| compound | space group | case | method | remark | transition level ε(+1/0) measured from the VBM [eV] | pressure coefficient of the (+1/0) charge transition level with respect to the valence band edge [meV/GPa] | pressure derivative of the (+1/0) level depth below the conduction-band minimum [meV/GPa] |
|---|---|---|---|---|---|---|---|
| rutile GeO2 | P42/mnm | Ta on Ge's site, in its lowest form at each charge | DFT-r2SCAN | one charge would lose its carrier to a band; not checked against measurements | 2.79 | 6 | 46 |